DFT results

compound; space group; system; method; lowest ω_opt(Γ) (< 0 if imaginary) [cm-1]
V2Ni; Fmmm, no. 69; +1% (010) biaxial strain; r²SCAN; 146.0
AuPS2; Pm; -; rVV10; 91.44